When the reaction MoH2Cp2* + H* → MoH2(Cp)* + CpH* on Mo/N-terminated β-Mo2N(001) is calculated with harmonic transition-state theory on r2SCAN+rVV10//rev-vdW-DF2 (remark: the same calculation in rev-vdW-DF2 missed its lab check on barriers; an adsorbate's ring lies on the surface, and has nearly left its metal; the saddle is only one stage's, and another may be higher; DFT didn't follow the whole path), the log10 of the forward rate constant in s⁻¹ at 200 °C, per site at unit coverages is -3.3, the log10 of the forward rate constant in s⁻¹ at 300 °C, per site at unit coverages is -0.4 and the log10 of the forward rate constant in s⁻¹ at 400 °C, per site at unit coverages is 1.6.
When the reaction Mo(C6H6)2* → Mo(cyclo[CCHCHCHCHCH])(C6H6)* + H* on Si-terminated tetragonal MoSi2(112) precovered with 6.1 Cl per nm² (1.65 nm² cell) is calculated with harmonic transition-state theory on rev-vdW-DF2 (remark: this method missed its lab check on clean surfaces' barriers; the surface itself rearranges; includes a transfer of charge that depends on the cell, and is probably overstated; the layer rearranges into a higher form than its reference, and a lower one may exist; the search may have missed a lower arrangement of the layer; may include a further rebuilding of the surface; only an estimate, as no saddle converged; may be too fast, as any rise to the separated fragments isn't counted), the log10(k1/s⁻¹), forward step, T = 200 °C is -2.1, the log10(k1/s⁻¹), forward step, T = 300 °C is 0.2 and the log10(k1/s⁻¹), forward step, T = 400 °C is 1.9.
We ran harmonic transition-state theory on r2SCAN+rVV10//rev-vdW-DF2 on the reaction IrCp(CO)2* → IrCp(CO)* + CO* on Ir(111) precovered with 5.6 CO per nm² (slab cell with a surface area of 1.61 nm²) (remark: the same calculation in rev-vdW-DF2 missed its lab check on clean surfaces' barriers; an adsorbate's ring lies on the surface, and has nearly left its metal; may be too fast, as any rise to the separated fragments isn't counted) and found that its log10(k1/s⁻¹), forward step, T = 200 °C is 10.3, its log10(k1/s⁻¹), forward step, T = 300 °C is 10.7 and its log10(k1/s⁻¹), forward step, T = 400 °C is 11.0.
When the reaction PF* → F* + P* on Si-terminated Mo5Si3(110) is calculated with harmonic transition-state theory on rev-vdW-DF2 (remark: this method missed its lab check on barriers), the log10(k1/s⁻¹), forward step, T = 200 °C is 10.5, the log10(k1/s⁻¹), forward step, T = 300 °C is 10.8, the log10(k1/s⁻¹), forward step, T = 400 °C is 11.0 and the log10 kb (s⁻¹ per site, unit coverages) at 300 °C is 1.7.
We ran harmonic transition-state theory on optB88-vdW//rev-vdW-DF2 on RuCl4* dissociation to RuCl3* + Cl* on B/Ru(0001) with 23.6 B atoms/nm² (slab cell with a surface area of 1.02 nm²) (remark: the same calculation in rev-vdW-DF2 missed its lab check on clean surfaces' barriers; the surface itself rearranges; a bond is so stretched that an adsorbate may be little more than its pieces; an adsorbed state may be short-lived; the layer has a lower arrangement that the search missed; the barrier may be far too high, as the path may not begin at the reactant's lowest pose; the layer rearranges into a higher form than its reference, and a lower one may exist; the search may have missed a lower arrangement of the layer; may be too fast, as any rise to the separated fragments isn't counted) and found that its log10(k1/s⁻¹), forward step, T = 200 °C is 8.0, its log10(k1/s⁻¹), forward step, T = 300 °C is 8.9 and its log10(k1/s⁻¹), forward step, T = 400 °C is 9.4.
We ran harmonic transition-state theory on r2SCAN+rVV10//rev-vdW-DF2 on bond scission in adsorbed NiI2 yielding NiI* + I* on the Ni/Si termination of NiSi(010) (Miller indices for b < a < c) (remark: the same calculation in rev-vdW-DF2 missed its lab check on barriers) and found that its log10(k1/s⁻¹), forward step, T = 200 °C is 11.7, its log10(k1/s⁻¹), forward step, T = 300 °C is 11.8, its log10(k1/s⁻¹), forward step, T = 400 °C is 11.9 and its log10 kb (s⁻¹ per site, unit coverages) at 300 °C is 9.2.
When the reaction Rh(hfac)(CO)2* → Rh(CO)2* + hfac* on Rh(111) precovered with 7.6 H per nm² (1.57 nm² cell, hfac: hexafluoroacetylacetonate) is calculated with harmonic transition-state theory on r2SCAN+rVV10//rev-vdW-DF2 (remark: the same calculation in rev-vdW-DF2 missed its lab check on clean surfaces' barriers; the barrier may be too high, as the path starts above the reactants' lowest state; the slab's lower magnetic state isn't used; may be too fast, as any rise to the separated fragments isn't counted), the log10(k1/s⁻¹), forward step, T = 200 °C is 3.5, the log10(k1/s⁻¹), forward step, T = 300 °C is 5.3, the log10(k1/s⁻¹), forward step, T = 400 °C is 6.5 and the log10 of the reactive uptake coefficient at 300 °C, excluding site blocking by the layer is 0.0.
We ran harmonic transition-state theory on rev-vdW-DF2 on the reaction Ti(CH3)2Cp2* + H* → Ti(CH3)2(Cp)* + CpH* on Si/Ti-terminated C54-TiSi2(131) (axes a < b < c) (remark: this method missed its lab check on barriers; the path may rise further; only an estimate, as no saddle converged) and found that its log10 of the forward rate constant in s⁻¹ at 200 °C, per site at unit coverages is 6.7, its log10 of the forward rate constant in s⁻¹ at 300 °C, per site at unit coverages is 7.7, its log10 of the forward rate constant in s⁻¹ at 400 °C, per site at unit coverages is 8.4 and its log10 kb (s⁻¹ per site, unit coverages) at 300 °C is -3.3.